H3PO4 attack on a Si(OSiH3)F2-OSiH3 cluster representing SiO2 with Si–O bond rupture in aqueous medium (3 further explicit waters, etchant at 1 mol/L, associative path) was studied in DLPNO-CCSD(T)/CBS//B3LYP-D4 plus ωB97M-V/SMD solvation (remark: this method missed its lab check), where its Gibbs free energy of the first intermediate (adduct) relative to the separated reactants at 25 °C equals 44.9 kJ mol⁻¹, its Gibbs free energy change from the isolated reactants to the second transition state (hydrogen transfer) at 25 °C equals 66.9 kJ mol⁻¹ and its ΔG(INT3, adduct) vs. separated reactants at 25 °C equals 67.6 kJ mol⁻¹.